First-principles data

1. single Pt adatom on 0.25 ML S/Pt(111): transition-state theory on r²SCAN+rVV10 (remark: not checked against measurements; the program warned about an electronic state; the added element's arrangement is assumed) k_hop per path along the easiest direction (T = 25 °C) 30000 s⁻¹, k_hop per path along the easiest direction (T = 100 °C) 1.1e+06 s⁻¹, k_hop per path along the easiest direction (T = 250 °C) 6.8e+07 s⁻¹, k_hop per path along the easiest direction (T = 400 °C) 6.7e+08 s⁻¹
2. AlN, vacant Al site adjacent to a Ga-on-Al substitution, net spin moment: 2 μB for charge +1, 3 μB for charge 0: DD-r²SCAN (remark: may be a broken-symmetry spin state; the carrier changes its orbital on the way; such barriers missed their lab check, and real ones can be far lower) classical hole capture barrier at charge 0 from the configuration coordinate diagram 0.38 eV, activation barrier for capture of a hole at charge 0, Marcus model 0.53 eV
3. otherwise clean Ge(001)-2×1 with an in-plane strain of −3.0%, reaction SiH2Cl* → SiHCl* + H* (decomposition of an adsorbed fragment; the group's H moves to a surface Ge atom that is two bonds from its site, and its Si atom bonds to a surface Ge atom that is two bonds from its site) at the two atoms of one dimer (Ge-SiH2Cl and Ge-Cl), surface supercell of 2.41 nm²: r²SCAN+rVV10 (remark: a state with two lone dangling bonds may have a lower, spin-polarized form) change in the calculated reaction energy on including ZPE -0.01 eV
4. wurtzite GaN (P63mc), As on N's site next to Mg on Ga's site, charge 0, spin 1/2, about C3v symmetry, nucleus: N with 3 Ga at 1.91 to 1.93 Å and 1 Mg at 2.00 Å, 3.24 Å from the atom with the most spin, mean of 3 alike: PBEsol on HSE06 geometries ¹⁴N isotropic hyperfine coupling constant 5.54 MHz, axial part b of the ¹⁴N hyperfine interaction (A∥ = a_iso + 2b) 3.59 MHz, quadrupolar coupling constant C_Q for nitrogen-14 -1.81 MHz, spin density integrated over the atom's Voronoi cell 0.072 electrons
5. initially bare Cu(110), then modified (added S: 1.4 per nm²), recoil ejection of S from the surface, kick along the outward normal to the S atom, which has 5 S-Cu bonds to the surface and is outermost, 0.72 nm² cell at 0 K: r²SCAN molecular dynamics (remark: not checked against measurements) outward kinetic energy of the emitted sulfur atom far from the surface, estimated for a recoil of 5.627 eV 0.13 eV, outward kinetic energy of the emitted sulfur atom far from the surface, estimated for a recoil of 7.616 eV 2.24 eV
6. clean monoclinic HfO2(-111) surface, Cl atom (bonded to Hf of the surface) of reacted NbCl5 (split into Cl4Nb (on Hf and O) and Cl (on Hf)), θ = 0.76 nm⁻²: PBEsol ΔSCF on r²SCAN+rVV10 geometries (remark: its lab check passed, but had no case like this; other products may be lower) Cl 2p3/2 binding energy (referenced to the vacuum level of the adsorbate-free surface, calibrated to one measured line) 202.74 eV
7. Si dangling bond (backed by two C and one N) with an added O near the nitrided SiO2/4H-SiC(11-20) interface, d = 0.7 Å into 4H-SiC from interface 2: TASK (remark: one site in one model; one charge is only metastable; a lower structure may be missing; the passivant also bonds to other atoms; the same calculation in HSE06 missed its lab check) +1/0 trap level above the valence band edge of 4H-SiC -1.57 eV
8. O4SiZr (I4_1/amd, No. 141), N-on-O substitution adjacent to a N-on-O substitution, charge +1, spin 1/2, about C1 symmetry, nucleus: Zr with 6 O at 2.06 to 2.42 Å and 2 N at 2.16 to 2.25 Å, 2.16 Å from the atom with the most spin: hybrid DFT (HSE06) (remark: a lower, rearranged state exists; the isotropic part is numerically unsure by about 3 MHz; the isotropic part lacks core polarization) ⁹¹Zr principal hyperfine coupling constant of smallest magnitude 3.57 MHz, zirconium-91 principal hyperfine coupling (intermediate in magnitude) 10.8 MHz, A(⁹¹Zr) principal value (largest in magnitude) 11.6 MHz
9. IrO2 (P4_2/mnm, No. 136), vacancy-mediated Sn diffusion, Ir-site substitutional–vacancy pair, vacancy also on the Ir site: PBEsol on r²SCAN geometries (remark: the same calculation in r2SCAN missed its lab check; a structure wasn't relaxed in its final electronic state) Q at fixed vacancy concentration 4.69 eV
10. B on Si's site near the interface of pseudomorphic Si0.75Ge0.25 on Si(001), 7.6 Å from interface 1 on the Si0.75Ge0.25 side: TASK (remark: one site in one model; shallow levels aren't counted) charge state stable throughout the band gap of Si0.75Ge0.25 -1 e
11. single Ta atom adsorbed on Rh(110): transition-state theory on PBEsol (remark: the same calculation in r2SCAN+rVV10 missed its lab check on barriers; the adatom is metastable, as it's lower once it enters or rearranges the surface; the prefactor is assumed, and may be tenfold off) rate constant k_ex(25 °C) per path for exchange with a surface atom 400000 s⁻¹, rate constant k_ex(100 °C) per path for exchange with a surface atom 8.4e+06 s⁻¹, rate constant k_ex(250 °C) per path for exchange with a surface atom 2.7e+08 s⁻¹, rate constant k_ex(400 °C) per path for exchange with a surface atom 1.9e+09 s⁻¹
12. SiFI3 adsorbed on Si-terminated HfSi(210) (axes b < c < a): rev-vdW-DF2 (remark: this method missed its lab check; an adsorbate has partly split; some starts fell apart, so it may be short-lived) adsorption energy E_ads (negative = bound) -2.74 eV, ΔE_form (ref. HF(g), SiH4(g), HI(g), H2(g)) -5.91 eV
13. bare Si(100), with buckled dimers (p(2×2)), C atom (in C4H10N; bonded to 2 H, N and C; one of 2 alike) of reacted Ta(NtBu)(NEt2)3 (split into C12H29N3Ta (on Si) and C4H10N (on Si)), coverage 0.42 per nm²: r²SCAN ΔSCF on r²SCAN+rVV10 geometries (remark: not checked against measurements; other products may be lower) core-level C 1s binding-energy shift (relative to C bonded to 2 H, N and C in gaseous Ta(NtBu)(NEt2)3, a mean over 6 such atoms) -0.38 eV, initial-state part of the C 1s shift (relative to C bonded to 2 H, N and C in gaseous Ta(NtBu)(NEt2)3, a mean over 6 such atoms) 0.93 eV, final-state (screening) part of the C 1s shift (relative to C bonded to 2 H, N and C in gaseous Ta(NtBu)(NEt2)3, a mean over 6 such atoms) -1.31 eV
14. α-cristobalite SiO2(101) with a single-silanol surface concentration of 4.9 × 10¹⁴ cm⁻², reaction O-WF5* + AcOH → O-WF4(OAc)* + HF (co-reactant's ligand exchange; following O-H* + WF6 → O-WF5* + HF; the grafted W is bonded to one O of the surface), simulation cell of area 1.63 nm²: r²SCAN+rVV10 E_HOMO (slab, vs. vacuum, before reaction) -8.51 eV, slab ε_LUMO referenced to the vacuum level (before reaction) -5.16 eV, Δμ_z per cell at the TS relative to the surface before reaction (z along the outward normal) 0.29 e Å
15. Si2Ti (Fddd, No. 70), I bound to the Ti vacancy, I coordinated by 4 Ti and 10 Si, one Si displaced from its lattice site onto the Ti sublattice: DFT (r2SCAN) (remark: not checked against measurements; the small cell strains the interstitial, raising its energy) vacancy trapping energy of interstitial iodine neglecting zero-point energy (positive when trapping is favorable) 2.41 eV, interstitial I–vacancy binding energy including zero-point energy (positive = attractive) 2.41 eV
16. B diffusion along the coincidence interface of Rh(111) with two sheets of graphene, 13:16 surface unit cell match, twist angle 13.9°, graphene strain -1.6% and -1.6%: rev-vdW-DF2 (remark: the same calculation in r2SCAN missed its lab check; an idealized interface) interstitial B migration energy along [-101] 0.60 eV, interstitial B migration energy along [1-21] 0.60 eV